reaction Ru(CH3C(O)CC(CH3)O)(acac)(CO)2* → Ru(acac)(CO)2* + CH3C(O)CC(CH3)O* on Al-terminated RuAl(100), acac: acetylacetonate; optB88-vdW//rev-vdW-DF2 (remark: this method puts whole depositions too far uphill; a bond is so stretched that an adsorbate may be little more than its pieces); energy change of the surface reaction, each species adsorbed on its own: -1.28 eV
Ce-doped t-ZrO2 (P42/nmc, 6.25% Ce on cation sites), clamped to the polar phase's (111) plane at 0% biaxial strain, in its own lowest orientation, one quasi-random Zr30Ce2O64 cell; r2SCAN (remark: the same calculation in r2SCAN+rVV10 missed its lab check); mean static dielectric constant at fixed strain: 55.7; static κ normal to the film at fixed strain, fourfold axis about 55° off the film normal: 56.0; smallest principal component of the clamped static dielectric tensor: 19.2; intermediate principal component of the static permittivity tensor (clamped): 72.6; largest principal static dielectric constant at fixed strain: 75.3